Q: What does DFT-PBEsol give for tetragonal intermetallic Mo2RuNi [#123] (remark: without LO-TO splitting)?
A: The ω_max(Γ) is 240 1/cm.

Task: estimate the MACE-MPA-0 (machine-learned potential) result for rhombohedral beryllium mercury zinc telluride (BeHg2ZnTe4) [#160] (ε_biax = +1.2% in the (10-10) plane).
Answer: lowest Γ-point phonon frequency excluding acoustic modes (imaginary reported as negative) 21.01 1/cm

Task: estimate the DFT-HSE06 result for cubic niobium iron arsenide (NbFeAs) [#216].
Answer: calculated minimum direct energy gap 2.291 eV

Q: What does DFT-PBEsol give for tetragonal strontium indium oxide (Sr2InO4) [#139]?
A: The B0 is 99 GPa.

Q: What does PET-OMat-S (machine-learned potential) give for orthorhombic intermetallic MoAl2 [#65]?
A: The B0 is 138 GPa.

Q: What does DFT-r2SCAN give for orthorhombic Fr2SeS2 [#36]?
A: The crystallographic density Dx is 5.185 g/cm³, the average nearest-neighbor distance is 2.788 Å, the lattice parameter along the a axis is 7.882 Å, the b is 11.47 Å, the lattice parameter c is 8.346 Å and the average Se nearest-neighbor distance is 2.232 Å.

Task: estimate the DFT-PBEsol result for trigonal Pt2SiGe3 [#156] (lattice parameters set to Sn2SiGe3 values) (remark: doubtful: a control may not isolate what it is meant to, or may not be quite as described).
Answer: density of electronic states g(E) within roughly 0.2 eV on either side of the Fermi level 0.389 states/eV per atom

Q: What does r²SCAN-L give for tetragonal barium zinc silicide (BaZnSi3) [#119]?
A: The E_f is -0.15 eV/atom.